Simulation summary

| Formula | System | Functional | Remark | Apparent barrier (transition state vs. separated reactants) [eV] | Activation barrier relative to the adsorbed state [eV] |
|---|---|---|---|---|---|
| amorphous SiO2 with 4.1 OH per nm² | reaction [C5H9O2]* + Ru(EtCp)2 → EtCp* + [C5H9O2]Ru(EtCp) (Ru(EtCp)2 = bis(ethylcyclopentadienyl)ruthenium) at a full inhibitor layer of pivalic acid (bound by tBuCOOH + OH* → C5H9O2* + H2O; 2.8 per nm²), less one molecule per cell,, 1.45 nm² cell | HSE06-D3(BJ)//r2SCAN+rVV10 | not checked against measurements; from a constrained structure, not a true saddle; one patch of a glass that a learned potential made; the slab has a lower form | 4.40 | 5.42 |